DFT results

crystal, space group, functional, result
HgBaSiSe4, Ama2, r2SCAN+rVV10, occupied Se 4p band center relative to the valence band maximum -2.09 eV
Cs2PaBr5Cl, I4mm, r2SCAN+rVV10, occupied Br 4p band center relative to the valence band maximum -3.49 eV; n(Cl 3p) per atom summed over filled states 5.4; occupied Cl 3p band center relative to the valence band maximum -4.14 eV
Pu2KI6, P-31m, r2SCAN+U, occupied I 5p band center relative to the valence band maximum -3.46 eV
Ag3YTe3, R-3, r2SCAN+rVV10, occupied Te 5p band center relative to the valence band maximum -2.83 eV
LaAgCs2Br6, Fm-3m, r2SCAN+rVV10, occupied La 4f band center relative to the valence band maximum -1.37 eV; n(Br 4p) per atom summed over filled states 5.5; occupied Br 4p band center relative to the valence band maximum -1.92 eV
NpAgLiBr6, P-31c, r2SCAN+U, occupied Br 4p band center relative to the valence band maximum -1.82 eV
CuCeCsI6, C2, r2SCAN+rVV10, occupied Cu 3d band center relative to the valence band maximum -1.29 eV; n(I 5p) per atom summed over filled states 5.3; occupied I 5p band center relative to the valence band maximum -1.88 eV
Co2Sn3S3, R-3, r²SCAN, occupied S 3p band center relative to the valence band maximum -4.28 eV